r²SCAN predicts that Zr2MnIr (space group P4/mmm) has a reflectance dip wavelength of 400 nm and a R at the reflectance dip of 43 %. r²SCAN predicts that Ga3La4 (space group R-3m, rhombohedral) has a reflectance dip wavelength of 520 nm and a R at the reflectance dip of 55 %. r2SCAN+rVV10 predicts that BaLaSe2 (space group P63/mmc) has a reflectance dip wavelength of 580 nm and a R at the reflectance dip of 10 %. r²SCAN predicts that Zn2NiZr6 (space group P-62m, hexagonal) has a reflectance dip wavelength of 700 nm and a R at the reflectance dip of 52 %. r²SCAN predicts that Cu4Lu3Si4 (space group Immm, orthorhombic) has a reflectance dip wavelength of 520 nm and a R at the reflectance dip of 46 %. r²SCAN predicts that NaGeTeO5 (space group C2/c, monoclinic) has a reflectance dip wavelength of 630 nm and a R at the reflectance dip of 7 %. r²SCAN gives Al6PdRu5 (space group Immm, orthorhombic) a reflectance dip wavelength of 620 nm and a R at the reflectance dip of 34 %. r²SCAN gives CaLaMg2 (space group P4/mmm) a reflectance dip wavelength of 540 nm and a R at the reflectance dip of 55 %. r²SCAN predicts that CuPd4La2Si3 (space group P-4m2, tetragonal) has a reflectance dip wavelength of 580 nm and a R at the reflectance dip of 44 %. r²SCAN predicts that Ta2Rh9Zn (space group P4/mmm) has a reflectance dip wavelength of 490 nm and a R at the reflectance dip of 56 %. r²SCAN gives RuCeSi (space group P4/nmm, tetragonal) a reflectance dip wavelength of 410 nm and a R at the reflectance dip of 43 %. r²SCAN predicts that BiPd9Zr2 (space group P4/mmm, tetragonal) has a reflectance dip wavelength of 650 nm and a R at the reflectance dip of 55 %. r²SCAN gives Li3CmAs2 (space group P-3m1) a reflectance dip wavelength of 460 nm and a R at the reflectance dip of 34 %. r²SCAN gives Cu6Zn5Al (space group Cmmm) a reflectance dip wavelength of 550 nm and a R at the reflectance dip of 26 %. r²SCAN predicts that ThSiH (space group Cmcm) has a reflectance dip wavelength of 440 nm and a R at the reflectance dip of 42 %. r²SCAN predicts that Ru2MoV3 (space group Cmmm, orthorhombic) has a reflectance dip wavelength of 650 nm and a R at the reflectance dip of 61 %. r²SCAN gives Hf2MgSc2 (space group P-3m1, trigonal) a reflectance dip wavelength of 670 nm and a R at the reflectance dip of 53 %. r²SCAN predicts that ZnIrSc2 (space group P4/mmm, tetragonal) has a reflectance dip wavelength of 390 nm and a R at the reflectance dip of 34 %. r²SCAN predicts that AuHf3C2 (space group P6_3/mmc, hexagonal) has a reflectance dip wavelength of 440 nm and a R at the reflectance dip of 37 %. r²SCAN predicts that FeMnCaP2 (space group I-4m2, tetragonal) has a reflectance dip wavelength of 720 nm and a R at the reflectance dip of 42 %. r²SCAN predicts that Ti3RhC (space group Cmcm) has a reflectance dip wavelength of 430 nm and a R at the reflectance dip of 47 %. r²SCAN predicts that CdHf2 (space group I4/mmm, tetragonal) has a reflectance dip wavelength of 500 nm and a R at the reflectance dip of 50 %. r²SCAN gives B2 RuZr (space group Pm-3m, cubic) a reflectance dip wavelength of 470 nm and a R at the reflectance dip of 48 %. r²SCAN predicts that Au5Zr (space group P-62m, hexagonal) has a reflectance dip wavelength of 440 nm and a R at the reflectance dip of 43 %.